First-principles data

ωB97X-D3(BJ) gives the gas-phase ligand exchange Ir(MeCp)(chd) + AlCl3 → Ir(chd)Cl + Al(MeCp)Cl2 (chd: 1,3-cyclohexadiene) a distance between the newly bonded Ir and Cl atoms in the first product of 2.24 angstrom, a Mayer bond order of the first product's new iridium–chlorine bond of 0.96, a q_Ir (Hirshfeld, product 1) of 0.15 e, a newly formed Al–C bond distance in product 2 of 2.19 angstrom, a Mayer bond order of the second product's new aluminum–carbon bond of 2.15 and a Hirshfeld atomic charge of Al in the second reaction product of 0.46 e.